Calculated properties

[PET-OMat-S (machine-learned potential)] InAlGa2N2As2 [No. 156], m/n superlattice, m = 1, n = 1: shear modulus (VRH average) = 30.53 GPa, isotropic Young's modulus in the Voigt–Reuss–Hill (VRH) scheme = 80.74 GPa, C11 = 100.2 GPa, C12 = 51.52 GPa, C13 = 56.55 GPa, C33 = 176.5 GPa
[PW91] cristobalite-like germanium diselenide [No. 122] (remark: doubtful: it includes the strain energy of another functional's geometry): E_f = -0.25 eV per atom [experiment: GeSe2 (phase not stated): formation enthalpy = -93.2 kJ/mol (single crystal, 298.15 K, mean of two discrepant calorimetric methods, uncertainty 12 kJ/mol, fluorine combustion)]
[DFT (LDA)] bcc Fe [Im-3m]: magnetization M = 2.12 μB/atom [experiment: saturation moment per atom = 2.2 μB (bulk)]
[PET-OMat-S (machine-learned potential)] Ni2PtIrGeSi3 [No. 6], m/n superlattice, m = 1, n = 1: bulk modulus B0 = 171 GPa